ZrAg$_2$In$_4$ (P4/mmm, #123) | r2SCAN | atomic volume 22.0 Å3/atom
LaLuO3 (P-6m2) | r2SCAN | ρ$_{calc}$ 6.014 g cm⁻³ | mean distance to the closest neighbouring atom 2.298 angstrom | lattice parameter a 6.100 angstrom | unit-cell parameter c 3.100 angstrom | average Lu-site bond length (6 nearest neighbors) 2.266 angstrom
Nb$_4$V$_2$CN (P-3m1, #164) | HSE06 | ΔH$_f$ -0.47 eV per atom
AlP (P4$_2$/mnm, #136), +1.5% strain applied along the [001] axis | r2SCAN | frequency of the lowest Γ-point optical mode (negative values denote imaginary frequencies) 55.52 1/cm | average lattice thermal conductivity at 300 K 55.75 W/(m·K) | lattice thermal conductivity κ$_⊥$ (normal to c) at 300 K 46.51 W/(m·K) | κ$_L$,c(300 K) 74.24 W/(m·K) | κ$_l$,avg (300 K, no isotope scattering) 55.75 W/(m·K); vs observed: unstrained AlP (F-43m): thermal conductivity 0.9 W/(cm K) (300 K); unstrained AlP (zincblende, F-43m): thermal conductivity 0.9 W/(cm K), thermal conductivity 90 W/(m K) (298 K)
BaLaIr (P3m1, #156) | HSE06 | frequency of the lowest Γ-point optical mode (negative values denote imaginary frequencies) 67.99 1/cm
Mn5Si (Cmmm) | PET-OMat-S (machine-learned potential) | atomic volume 11.0 Å3/atom
CoPt$_2$Fe$_2$ (I4mm, #107) | HSE06 | computed bandgap energy 0.00 eV
CSi$_3$ (P-6m2, #187), biaxially strained by +0.75% in the (0001) plane | HSE06 | computed bandgap energy 0.00 eV